Computed values

Q: What does PBE give for Ge1 Mn6 Si1 [P4/mmm] (using the Ru6GeSi cell parameters)?
A: The average distance from each atom to its closest neighbor is 2.619 Å and the Mn-site bond length averaged over the 12 nearest neighbours is 2.694 Å.

Q: What does PBE give for Al2 C1 Hg1 Si1 [P3m1] (external pressure of 3 GPa)?
A: The calculated band gap Eg is 0.00 eV.

Task: estimate the PBE result for Bi2 Ca1 Mn1 [P4/nmm] (-1% equibiaxial strain in (110)).
Answer: magnetic moment 0.00 μB/atom

Task: estimate the PBEsol result for Ce2 Cl2 Mn1 N2 [I4/mmm].
Answer: average volume per atom 16.0 A^3/atom

Q: What does PBEsol give for Si2 Ta1 Ti1 [P4/mmm]?
A: The density of states N(E) averaged over approximately EF ± 0.2 eV is 0.594 states/eV per atom, the average vF is 4.055 10⁵ m/s, the Hill-averaged shear modulus GH is 49.62 GPa, the E_Hill is 133.8 GPa, the stiffness matrix element C11 is 215.9 GPa and the stiffness matrix element C12 is 179.7 GPa.

Task: estimate the SevenNet-l3i5 (machine-learned potential) result for Co2Pt3Si10 [I4/mmm] (-2.4% biaxial strain in the (001) plane).
Answer: total energy per atom referenced to zero strain 6.067 meV/atom and mean in-plane stress (negative in compression) -2.779 GPa

Task: estimate the r2SCAN result for Ag2 Hg1 [P-6m2] (remark: doubtful).
Answer: average vF 12.57 10⁵ m/s

Q: What does PBEsol give for Ba2TiPbO6 [Amm2]?
A: The longest Ti–X distance (X = first-shell neighbor) is 1.917 Å.

Task: estimate the PET-MAD-S 1.6 (machine-learned potential) result for N3 Sc2 Y1 [P4/mmm].
Answer: Hill-averaged shear modulus GH 142.8 GPa, E_Hill 333.8 GPa, stiffness matrix element C11 354.9 GPa, stiffness matrix element C12 75.47 GPa, stiffness matrix element C13 72.67 GPa and stiffness matrix element C33 361.5 GPa

Task: estimate the PBE result for Co1 Si1 V1 [F-43m].
Answer: electron band mass 0.37 m₀

Task: estimate the LDA (VWN) result for a 2D sheet of In1 Sb1 (remark: doubtful).
Answer: density of states N(E) averaged over approximately EF ± 0.2 eV 0.493 states/eV per atom

Task: estimate the r2SCAN result for HgZn3S4 [P3m1].
Answer: average volume per atom 21.0 A^3/atom